First-principles data

We ran PBE on a two-dimensional crystal of GeSe and found that its average in-plane Young's modulus Y$_{2D}$ is 34.81 N/m. We ran PBEsol on a two-dimensional crystal of BAs and found that its average in-plane Young's modulus Y$_{2D}$ is 118.7 N/m. When a sheet of WS2 is calculated with r²SCAN+rVV10, the average in-plane Young's modulus Y$_{2D}$ is 151.6 N/m. We ran PET-OMat-S+D3(BJ) (machine-learned potential) on a two-dimensional crystal of ordered GaSe$_{0.5}$S$_{0.5}$ and found that its average in-plane Young's modulus Y$_{2D}$ is 72.09 N/m. We ran PBE on a two-dimensional crystal of PbSe and found that its average in-plane Young's modulus Y$_{2D}$ is 47.70 N/m. When a sheet of SnSSe is calculated with PBEsol, the average in-plane Young's modulus Y$_{2D}$ is 65.45 N/m. We ran PET-MAD-S 1.6 (machine-learned potential) on a two-dimensional crystal of BSb and found that its average in-plane Young's modulus Y$_{2D}$ is 92.83 N/m. When a two-dimensional crystal of CdS is calculated with PBEsol, the average in-plane Young's modulus Y$_{2D}$ is 69.03 N/m. We ran PET-OMat-S (machine-learned potential) on a sheet of ZrPtSe4 and found that its average in-plane Young's modulus Y$_{2D}$ is 43.47 N/m. We ran PET-MAD-S 1.6 (machine-learned potential) on a two-dimensional crystal of Ge and found that its average in-plane Young's modulus Y$_{2D}$ is 49.82 N/m. When a two-dimensional crystal of AlLiI$_{4}$ is calculated with PBE, the average in-plane Young's modulus Y$_{2D}$ is 21.83 N/m. We ran PBEsol on a two-dimensional crystal of ordered SnS$_{0.5}$Se$_{0.5}$ and found that its average in-plane Young's modulus Y$_{2D}$ is 36.99 N/m and its orientationally averaged effective hole mass (harmonic average) is 0.175 m_e. When a two-dimensional crystal of Sb$_{2}$Te$_{3}$ is calculated with PET-MAD-S 1.6 (machine-learned potential), the average in-plane Young's modulus Y$_{2D}$ is 44.36 N/m. We ran PBEsol on a two-dimensional crystal of MoSe$_{2}$ and found that its average in-plane Young's modulus Y$_{2D}$ is 115.1 N/m. When a sheet of Pb2NBr is calculated with PBEsol, the average in-plane Young's modulus Y$_{2D}$ is 41.37 N/m. When a sheet of GeBi2SeTe3 is calculated with LDA, the average in-plane Young's modulus Y$_{2D}$ is 92.43 N/m. When a sheet of ZrSSe is calculated with r2SCAN, the average in-plane Young's modulus Y$_{2D}$ is 74.07 N/m. We ran PET-OMat-S (machine-learned potential) on a two-dimensional crystal of PbS and found that its average in-plane Young's modulus Y$_{2D}$ is 48.61 N/m. We ran PBEsol on a two-dimensional crystal of InS and found that its average in-plane Young's modulus Y$_{2D}$ is 56.97 N/m. We ran PBEsol on a two-dimensional crystal of Sn$_{2}$NBr and found that its average in-plane Young's modulus Y$_{2D}$ is 56.18 N/m. We ran LDA on a sheet of Bi2S3 and found that its average in-plane Young's modulus Y$_{2D}$ is 70.68 N/m. We ran MACE-MPA-0 (machine-learned potential) on a two-dimensional crystal of WTe$_{2}$ and found that its average in-plane Young's modulus Y$_{2D}$ is 98.34 N/m. We ran PBEsol on a two-dimensional crystal of ZnTe and found that its average in-plane Young's modulus Y$_{2D}$ is 19.40 N/m. We ran MACE-MPA-0 (machine-learned potential) on a sheet of GaS and found that its average in-plane Young's modulus Y$_{2D}$ is 81.05 N/m.